Ti5Co (P63/mmc), neutral V_{Ti} center (12-fold site), cell size N_atoms = 36 by DFT (LDA) (remark: doubtful: the average over energy may be far from the value at the Fermi level itself, and can even change the other way) => density of electronic states g(E) within roughly 0.4 eV on either side of the Fermi level 1.264 states/eV per atom
CaRhGeSi2 (I4mm), neutral Ge vacancy, 25-atom cell by DFT (PBEsol) => density of electronic states g(E) within roughly 0.4 eV on either side of the Fermi level 0.416 states/eV per atom
Pd3C (P6322) by hybrid DFT (HSE06) => density of electronic states g(E) within roughly 0.4 eV on either side of the Fermi level 0.303 states/eV per atom
Ba3Hf2VO9 (P-3m1), neutral Hf_{i} center, cell size N_atoms = 30 by DFT (PBEsol) (remark: doubtful) => density of electronic states g(E) within roughly 0.4 eV on either side of the Fermi level 0.215 states/eV per atom
Zr3NbCu2 (P4/mmm), W_{Nb} center, substitution level 1/4 by DFT (PBEsol) => density of electronic states g(E) within roughly 0.4 eV on either side of the Fermi level 1.094 states/eV per atom
YCdGa (Cmcm) by BEEF-vdW => density of electronic states g(E) within roughly 0.4 eV on either side of the Fermi level 0.559 states/eV per atom
SrCu4As2 (P42/mnm), neutral As_{i} center, cell size N_atoms = 28 by MS1 => density of electronic states g(E) within roughly 0.4 eV on either side of the Fermi level 0.275 states/eV per atom
Ba6Os2N6O (R-3), neutral Li_{i} center, cell size N_atoms = 30 by DFT (PBEsol) (remark: doubtful) => density of electronic states g(E) within roughly 0.4 eV on either side of the Fermi level 0.528 states/eV per atom, total magnetization of the cell 1.803 μ_B